| Crystal | Space group | Case | Method | Result |
|---|---|---|---|---|
| LiPt2 | R-3m | - | DFT (r2SCAN) | computed band gap 0.00 eV |
| MgZnGe2P4 | I-4 | - | r2SCAN+rVV10 | density 3.58 g/cm³; energy above competing phases 21 meV/atom; cohesive energy 3.55 eV/atom |
| cesium fluoride (CsF) | P6_3/mmc, #194 | - | DFT (r2SCAN) | net magnetic moment 0.00 μB/atom |
| Zr3GeO8 | I-42m, #121 | - | G0W0@r2SCAN, with spin-orbit coupling where it matters, averaged at 300 K, over all directions | mean hole mass by G0W0 2.67 mₑ |
| CoCuAl3 | C2/m | - | DFT (r2SCAN) | formation energy -0.36 eV/atom |
| Y5Pt2In4 | Pbam | - | DFT (r2SCAN) | volume 24.4 Å³/atom |
| nickel germanide (NiGe) | P4/nmm, #129 | - | DFT (r2SCAN) | formation energy -0.14 eV/atom |
| Ag3TaS4 | P-43m | - | DFT (r2SCAN) | density 4.67 g/cm³; energy above competing phases -20 meV/atom; cohesive energy 4.12 eV/atom |
| SrY5P2S4 | P6_3/mmc, #194 | - | DFT (r2SCAN) | shear modulus 54 GPa; Young's modulus 134 GPa |
| LiAl2NbN4 | Pmn2_1, #31 | - | DFT (r2SCAN) | density 3.80 g/cm³; energy above competing phases 82 meV/atom; cohesive energy 5.60 eV/atom |
| KNa3InGa3BiSb15 | Pm, #6 | (010) slab | r2SCAN+rVV10 | surface energy 0.73 J/m2 |
| spinel CuIn5S8 | - | temperature: 300 | hybrid DFT (HSE06) | lattice thermal conductivity along c at 300 K by the Boltzmann equation in HSE06 2.81 W/(m K) |
| Zr3Os4Al | R-3m | (01-18) surface | DFT (r2SCAN) | surface energy 2.54 J/m2 |
| BaBe11As2P6 | I-4m2, #119 | - | r2SCAN+rVV10 | formation energy -0.42 eV/atom |
| HfNb3C4 | P-3m1, #164 | (01-12) slab | DFT (PBEsol) | surface energy 2.58 J/m2 |
| PtGaAl | F-43m, #216 | - | DFT (r2SCAN) | density 9.37 g/cm³; energy above competing phases 8 meV/atom; cohesive energy 4.84 eV/atom; states at Fermi level 0.36 per eV per atom |